Simulation summary

1. α-GaN, Al-Zn pair (AlGa–ZnGa), charge 0, spin 1/2, about C1 symmetry, nucleus: Ga with 4 N at 1.93 to 1.96 Å, 1.95 Å from the atom with the most spin, the 3rd highest in isotropic coupling's size of 3 such: DFT-HSE06 (remark: the isotropic part lacks core polarization) principal value of A(⁶⁹Ga) closest to zero -86.0 MHz, intermediate-magnitude principal value of the ⁶⁹Ga hyperfine tensor -90.2 MHz, ⁶⁹Ga principal hyperfine coupling constant (largest in magnitude) -90.7 MHz